Simulation summary

crystal; space group; case; theory; remark; volume [Å³ per atom]
V5Ge; Cmmm, No. 65; P = 15 GPa; MACE-MPA-0 (machine-learned potential); -; 12.4
AsSeCl; P3m1, No. 156; P = 2 GPa; HSE06+D3; -; 22.6
NaLiAu2Pb2Te4; P2, No. 3; -; HSE06; -; 31.2
MgZnSSe; Pmm2; -; r2SCAN; -; 22.7
Rb2NaCdF6; Fm-3m, No. 225; -; r2SCAN+SOC; -; 16.4
Ta2V3Mn; R-3m, No. 166; -; MACE-MPA-0 (machine-learned potential); -; 14.7
InGaAl4N3P3; Cm, No. 8; -; HSE06; -; 15.7
In2Al2N3As; R3m, No. 160; -; PBEsol; -; 15.4
ThOsH6; R-3m, No. 166; -; MACE-MPA-0 (machine-learned potential); -; 8.7
Au2SnTe3; Cmc2_1, No. 36; -; r2SCAN+D3(BJ); doubtful: the cells may differ in a second way, such as a distortion that only some of them made, so their differences needn't come from the stated change; 32.0
Ba2CaRuO6; I4/m; -; r2SCAN; "not the ground state; doubtful"; 14.5
Mg2Zn3S2Se3; R3m, No. 160; -; HSE06; -; 23.0
RbZnSbCl6; P312, No. 149; -; r2SCAN; -; 31.3
Ti3Mo2Ni; P4/mmm; -; PET-OMat-S (machine-learned potential); -; 15.1
GaAlO3; R3m, No. 160; P = 0.5 GPa; PBEsol+D3; -; 10.3
Al2PAs; R3m, No. 160; +0.75% isotropic strain within the (0001) plane; PBEsol; -; 21.9
half-Heusler HfPtGe; -; ε_[001] = +3.6%, uniaxial; HSE06; -; 19.4
Ti2RuMoN2; Imm2, No. 44; -; PBEsol; -; 11.4
TlSiP; R3m, No. 160; -; r2SCAN; -; 24.6
CuInSiS4; I-4, No. 82; -; optB88-vdW; -; 22.1
Ca2SeTe; P4/mmm, No. 123; -; PET-OMat-S (machine-learned potential); -; 29.8
Zr4Au; I4/mmm, No. 139; -; r2SCAN+SOC; -; 21.8
LaPtAuIn; R3m, No. 160; -; PBEsol; -; 22.4
TaRu3Ge2; P4/mmm; -; HSEsol; -; 13.8